- NaCaAs (No. 189): r2SCAN meta-GGA ε$_{elec}$ from r2SCAN 7.58
- CsYZnSe$_{3}$ (No. 63): r2SCAN+rVV10 effective hole mass m$_{h}$* along the direction of largest mass 4.29 mₑ, VB1–VB2 splitting at the VBM 0.14 eV, minimum energy separation to the next conduction band for states near the CBM 0.22 eV, closest approach in energy of the top valence band to the next lower band around the VBM 0.08 eV
- SrZn$_{2}$O$_{3}$ (No. 36): r2SCAN, of the electrons alone, at long wavelengths refr. index 1.944, n$_{max}$ − n$_{min}$ 0.023
- In$_{3}$Se$_{4}$ (No. 166): r2SCAN+rVV10 cell volume per atom 25.2 A^3/atom